DFT results

MnFe2Ni9 in P-3m1; SevenNet-0 (machine-learned potential); mean atomic volume 11.1 Å3/atom